* α-quartz SiO2 (space group P3221), Cd on Si's site, net spin 0 μB at charge 0 and 1 μB at charge -1: DFT-HSE06 (remark: it has rearranged away from the named sites; a lower electronic state was found; such values missed their lab check) ΔE_rel at q = 0, initial geometry q = -1 2.71 eV, ΔE_rel at q = -1, initial geometry q = 0 4.77 eV
* monoclinic ZrO2 (space group P21/c), Ta on Zr's site: r²SCAN with HSE06 band edges + a polaron self-interaction correction (remark: this method missed its lab check on levels) no-phonon line energy for hole trapping by the defect in charge state 0 4.31 eV, reorganization energy for hole capture by the q = 0 defect 0.72 eV, mean phonon energy Eph for capture of a hole by the 0 charge state 80 meV, Huang–Rhys factor (lower bound) for hole capture in the 0 charge state 9.0, classical barrier height Eb for nonradiative h⁺ capture at q = 0 4.47 eV, photoluminescence linewidth at 300 K for recombination of a valence-band hole with the defect in charge state 0 0.59 eV
* diamond cubic silicon, defect pair of a substitutional selenium atom and a single vacancy (Se_Si–V_Si), charge +1, spin 1/2, about Cs symmetry, nucleus: Si with 4 Si at 2.36 Å, 3.81 Å from the atom with the most spin: DD-PBE0 on HSE06 geometries Voronoi atomic spin population ρ 0.036 electrons
* NH₃ adsorbed on Si/Ti-terminated Ti₅Si₃(0001), surface cell area 1.44 nm²: rev-vdW-DF2 (remark: the program warned about an electronic state) work function for an areal density of 5.6 adsorbates per nm² 2.25 eV, average Bader charge per adsorbate at a coverage of 5.6 nm⁻² -0.08 e
* OH-terminated a-MoO₃ (4.1 OH/nm²) as a model for molybdenum native oxide, HfI4 adsorbed, 1.46 nm² supercell: r²SCAN+rVV10 (remark: includes a rearrangement of the surface; one patch of a glass that a learned potential made) d_min(Hf_molecule–O_surface) 2.10 Å, d_min(I_molecule–Mo_surface) 3.08 Å, largest Hf-I bond stretch on adsorption 14 %, Bader charge of the adsorbate 0.33 e
* intermediate in the aqueous cleavage of the Si-O bond of Si(OH)2-O in the ring Si(OH)2O(SiH2O)2 (a cluster model of strained SiO2) by F⁻, 3 further explicit waters, etchant at 1 mol/L, associative path; at this point: adduct: B3LYP-D4/C-PCM Si–O_LG distance (LG: leaving group) 1.678 Å, Si-F bond length (entering group) 1.783 Å, ∠(new bond, bond to LG) 88 deg
* loss of SiI from adsorbed cyclo[CH(SiI)CHCHCHCH] to give Cp(ads) and SiI(ads) on hexagonal MoSi₂(10-11) terminated by silicon: RPBE//rev-vdW-DF2 (remark: not checked against measurements) reaction energy at infinite separation of the adsorbed species 0.17 eV
* adsorbed SiH₂Br on Si-terminated NbSi₂(10-12): r²SCAN+rVV10//rev-vdW-DF2 (remark: the same calculation in rev-vdW-DF2 missed its lab check; some starts fell apart, so it may be short-lived) formation energy w.r.t. SiH₄(g) + HBr(g) + H₂(g) -1.90 eV
* elementary step CH₃CC* + * → CH₃C* + C* on Ru(10-11): rev-vdW-DF2 (remark: this method missed its lab check) activation energy from the adsorbed reactant 0.58 eV
* am-InGaZnO₄, O atom (neighbours Zn at 1.94 Å (which has 5 O), Ga at 1.95 Å (5 O), Ga at 2.02 Å (5 O), Zn at 2.08 Å (5 O)), quenched, defect-free, sample ID 6, 1 eV broadening applied, energy calibrant: measured ZnO peak: r²SCAN with half a core hole (remark: not checked against measurements; a learned potential made the glass) maximum cross-section σ_max of the 1st of 2 O K-edge absorption peaks 1.28 Mb, σ_peak (O K-edge, 2nd of 2 peaks) 1.11 Mb
* a-InZnO (In:Zn = 1:5), Zn atom (bonded to 4 O; 3.28 Å from the defect) at an O vacancy holding two H (charge +2; as one H on metal and a hydroxyl; the missing O was bonded to 1 In and 3 Zn; nearest metals Zn at 1.9 Å, Zn at 2.2 Å, In at 2.3 Å, Zn at 2.8 Å and Zn at 3.1 Å): DFT-r2SCAN (remark: not checked against measurements; a learned potential made the glass; without the cell's charged background, about 0.2 eV higher per unit of positive charge; with the core hole its sign may differ) Zn 1s binding energy shift in the initial-state approximation, relative to the Zn mean in the pristine film 0.26 eV, defect-induced initial-state shift in the Zn 1s binding energy of the same atom -0.11 eV
* a-InGaZnO (In:Ga:Zn = 1:2:1), Zn atom (bonded to 5 O; 3.47 Å from the defect) at an O vacancy (charge +2; the missing O was bonded to 2 Ga and 1 Zn; nearest metals Zn at 2.2 Å, Ga at 2.3 Å, Ga at 2.6 Å, Zn at 3.3 Å and Zn at 3.5 Å): DFT-r2SCAN (remark: such values missed their lab check; a learned potential made the glass) ⁶⁷Zn NMR quadrupolar coupling parameter C_Q 15.7 MHz, asymmetry ηQ of the quadrupole coupling tensor 0.26